Calculated properties

[r²SCAN] CNVW [P3m1], -1.6% uniaxial strain along [1-100]: density of states within about 0.2 eV of the Fermi level = 0.537 states/eV per atom, energy relative to the unstrained cell = 3.369 meV/atom, uniaxial stress, positive in tension = -7.013 GPa
[r²SCAN] IrPd2Ge4 [P-1], +1% uniaxial strain along [001]: density of states within about 0.2 eV of the Fermi level = 0.312 states/eV per atom, energy relative to the unstrained cell = 0.913 meV/atom, uniaxial stress, positive in tension = 1.427 GPa
[r²SCAN] MnFe6 [C2/m] (remark: not the ground state; doubtful: it relaxed to a cell whose proportions differ from the given one's by over 8%): density of states within about 0.2 eV of the Fermi level = 0.750 states/eV per atom, spin polarisation near the Fermi level = -63.23 %, largest spin moment on one atom = 3.501 μB
[HSEsol+SOC] ReS6V2 [Cm], -0.75% uniaxial strain along [010]: density of states within about 0.2 eV of the Fermi level = 0.303 states/eV per atom
[r2SCAN-L] Ge3SSe2 [Amm2], -1.6% biaxial strain in the (001) plane: density of states within about 0.2 eV of the Fermi level = 0.074 states/eV per atom
[AM05] Co3CuMoTa [R3m] (remark: doubtful: the result may owe much to the strain of another method's geometry): density of states within about 0.2 eV of the Fermi level = 1.717 states/eV per atom, spin polarisation near the Fermi level = -29.04 %, largest spin moment on one atom = 0.836 μB
[AM05] B3InN3P [Amm2]: density of states within about 0.2 eV of the Fermi level = 0.326 states/eV per atom
[r²SCAN] AsPdRh [P4/nmm]: density of states within about 0.2 eV of the Fermi level = 0.144 states/eV per atom
[mBEEF] Pd2PtV3 [P4/mmm], +2.4% uniaxial strain along [110], other dimensions held: density of states within about 0.2 eV of the Fermi level = 0.772 states/eV per atom
[GGA-PBEsol] Fe3Pd5 [P4/mmm], -0.8% uniaxial strain along [100]: density of states within about 0.2 eV of the Fermi level = 0.690 states/eV per atom, spin polarisation near the Fermi level = -52.39 %, largest spin moment on one atom = 2.994 μB, energy relative to the unstrained cell = 0.643 meV/atom, uniaxial stress, positive in tension = -1.900 GPa
[revTPSS] GeSiTiZr [Pmmm]: density of states within about 0.2 eV of the Fermi level = 0.498 states/eV per atom, mean Fermi velocity = 4.316 10⁵ m/s
[N12] IrRu3Zr2 [R-3m]: density of states within about 0.2 eV of the Fermi level = 1.142 states/eV per atom
[r2SCAN+D3(BJ)+SOC] C2N2NbSi3 [R3m]: density of states within about 0.2 eV of the Fermi level = 0.207 states/eV per atom
[MGGAC] PdTe2 [P-3m1], +3% biaxial strain in the (10-10) plane, other dimensions held: density of states within about 0.2 eV of the Fermi level = 0.444 states/eV per atom, mean Fermi velocity = 5.501 10⁵ m/s
[r²SCAN] Co2Rh3Ru3 [Pmm2], +3% shear strain between [010] and [001]: density of states within about 0.2 eV of the Fermi level = 1.067 states/eV per atom, spin polarisation near the Fermi level = 2.39 %, largest spin moment on one atom = 1.936 μB, energy relative to the unstrained cell = 3.947 meV/atom, shear stress = 3.180 GPa
[GGA-PBEsol] BaMn2PAs [I4mm]: density of states within about 0.2 eV of the Fermi level = 0.638 states/eV per atom, spin polarisation near the Fermi level = -28.04 %, largest spin moment on one atom = 1.604 μB, magnetocrystalline anisotropy (positive for an easy axis) = 0.123 meV/atom, magnetocrystalline anisotropy per volume (positive for an easy axis) = 1.059 MJ/m³, orbital moment of the most magnetic element = 0.030 μB
[AM05] Mo2S3 [P21/m], +2.25% biaxial strain in the (001) plane (remark: doubtful: the average over energy may be far from the value at the Fermi level itself, and can even change the other way): density of states within about 0.2 eV of the Fermi level = 0.433 states/eV per atom
[HSE] Al5Rh2Ti [Cm], +1.6% uniaxial strain along [001]: density of states within about 0.2 eV of the Fermi level = 0.366 states/eV per atom
[OFR2] AuCoTi4 [P4/mmm]: density of states within about 0.2 eV of the Fermi level = 0.570 states/eV per atom, spin polarisation near the Fermi level = 5.41 %, largest spin moment on one atom = 0.852 μB
[r2SCAN+SOC] Ag5Al2 [I4/mmm]: density of states within about 0.2 eV of the Fermi level = 0.226 states/eV per atom
[vdW-DF-cx] GaNi5Se2 [I4/mmm], -3% biaxial strain in the (001) plane, other dimensions held: density of states within about 0.2 eV of the Fermi level = 0.490 states/eV per atom
[r²SCAN] Hf2Si4TaTi [Pmmm], +1.5% uniaxial strain along [100], other dimensions held: density of states within about 0.2 eV of the Fermi level = 0.488 states/eV per atom, energy relative to the unstrained cell = 2.799 meV/atom, uniaxial stress, positive in tension = 3.815 GPa
[HSE] Bi2Rb2SSc2 [I4/mmm]: density of states within about 0.2 eV of the Fermi level = 0.121 states/eV per atom
[rVV10] Ca2InLaSi [I4mm]: density of states within about 0.2 eV of the Fermi level = 1.038 states/eV per atom